DFT results

r2SCAN gives Ti₄H₃ (P4̄m2, no. 115) an atomic volume of 11.1 A^3/atom.
r2SCAN+U+rVV10 gives LiMnF4 (C2/c) a theoretical density of 3.61 g/cc.
r2SCAN+rVV10 gives Bi2ZnO2Cl4 (P-4m2) an atomic volume of 20.5 A^3/atom.
PBE force theorem gives Mn₂NiBe₃ (P6₃/mmc, no. 194) (transition: Néel) a Curie–Weiss temperature from the magnetic force theorem of -554 K, a spin-wave bandwidth (magnetic force theorem) of 211 meV and a magnon speed v_m (force theorem) of 50.3 km/s.